DFT results

1. amorphous Ga-Zn oxide (Ga:Zn = 2:1), Ga atom (bonded to 4 O; to 5 O without the defect; 2.16 Å from the defect) at an O vacancy (charge 0; the missing O was bonded to 3 Ga; nearest metals Ga at 1.4 Å, Ga at 2.2 Å, Ga at 2.8 Å, Zn at 3.3 Å and Ga at 3.3 Å): r2SCAN (remark: such values missed their lab check; a learned potential made the glass) ⁷¹Ga QCC (C_Q) 9.2 MHz, electric-field-gradient (EFG) asymmetry η 0.78
2. amorphous-phase Ga₂O₃, Ga atom (bonded to 4 O at 1.82 to 1.88 Å), defect-free, quenched sample 7: HSE06 on r2SCAN geometries (remark: such values missed their lab check; a learned potential made the glass) ⁷¹Ga QCC (C_Q) 31.1 MHz
3. amorphous In-Ga-O with In:Ga = 1:2, Ga atom (bonded to 4 O at 1.81 to 1.90 Å) (the lower in coupling of 2 such), defect-free, quenched sample 6: r2SCAN (remark: such values missed their lab check; a learned potential made the glass) ⁷¹Ga QCC (C_Q) -16.4 MHz, electric-field-gradient (EFG) asymmetry η 0.74
4. amorphous Ga-Zn-O with Ga:Zn = 5:1, Ga atom (bonded to 4 O and 1 H; to 5 O without the defect; 1.99 Å from the defect) at an O vacancy holding two H (charge +2; as one H on metal and a hydroxyl; the missing O was bonded to 3 Ga; nearest metals Ga at 1.8 Å, Ga at 2.0 Å, Ga at 2.2 Å, Ga at 3.1 Å and Zn at 3.6 Å): LAK on r2SCAN geometries (remark: such values missed their lab check; a learned potential made the glass) ⁷¹Ga QCC (C_Q) -18.5 MHz